{"formula": "ordered GeTe0.5Se0.5", "sg": "R-3m", "xc": "r2SCAN+rVV10", "density [g/cm³]": 6.08, "energy above competing phases [meV/atom]": 74, "cohesive energy [eV/atom]": 3.41}
{"formula": "Ba3NiAs2Cl4", "sg": "P21/m", "xc": "DFT-HSE06", "computed band gap [eV]": 0.00}
{"formula": "Lu15CuTi7WO40", "sg": "P1", "xc": "r2SCANh", "magnetic moment [μB per atom]": 0.00}
{"formula": "YCu2O4", "sg": "C2/c", "xc": "r2SCAN+U+rVV10", "formation energy [eV per atom]": -1.95}
{"formula": "YAgS2", "sg": "R-3m", "case": "(01-12) facet", "xc": "DFT-r2SCAN", "remark": "perhaps lowered by a distortion", "surface energy [J/m²]": 0.43}
{"formula": "Li6Ba2SrTe6", "sg": "R-3", "xc": "r2SCAN+rVV10", "shear modulus [GPa]": 19, "Young's modulus [GPa]": 47}
{"formula": "SmAu4Si2", "sg": "Cmmm", "xc": "DFT-r2SCAN", "surface energy of the lowest termination of the easiest face [J/m²]": 0.94, "work function of the lowest termination of the easiest face [eV]": 4.38, "share of Si in the easiest face as seen from above [%]": 24}
{"formula": "LaY35UMo5O72", "sg": "P1", "xc": "DFT-PBEsol", "formation energy [eV per atom]": -3.39}
{"formula": "lithium strontium orthosilicate (Li2SrSiO4)", "sg": "I-42m", "xc": "an estimate of Ce³⁺'s light (r2SCAN+U ΔSCF and a learned potential's force constants)", "estimated Stokes shift of Ce³⁺ [eV]": 0.17, "estimated width of each of Ce³⁺'s two emission bands at 300 K [meV]": 173}
{"formula": "ordered Ba0.5Ca0.5Th5P6", "sg": "P6_3/mmc", "xc": "DFT-r2SCAN", "density [g/cm³]": 7.64, "energy above competing phases [meV/atom]": 6, "cohesive energy [eV/atom]": 6.03, "states at Fermi level [per eV per atom]": 0.44}
{"formula": "AgNb2Se4", "sg": "Cm", "case": "(001) facet", "xc": "DFT-r2SCAN", "surface energy [J/m²]": 0.40}
{"formula": "ZrTiSi", "sg": "I4/mmm", "xc": "DFT-PBEsol", "shear modulus [GPa]": 70, "Young's modulus [GPa]": 180}
{"formula": "lithium calcium orthosilicate (Li2CaSiO4)", "sg": "I-42m", "xc": "r2SCAN+rVV10", "shear modulus [GPa]": 63, "Young's modulus [GPa]": 158}
{"formula": "Li2CdSnTe4", "sg": "Pmn21", "xc": "DFT-HSE06", "computed band gap [eV]": 1.75}
{"formula": "Ba6ZnSnO2", "sg": "Imm2", "case": "(010) facet", "xc": "DFT-r2SCAN", "remark": "on (010), N next to Ba, H to O", "energy of NH3's fragments side by side in r2SCAN [eV]": -0.89}
{"formula": "Li6PbZnF12", "sg": "R-3", "case": "(01-12) surface, atoms: as cut", "xc": "r2SCAN+rVV10", "semilocal ionisation energy [eV]": 7.50, "semilocal electron affinity [eV]": 4.78}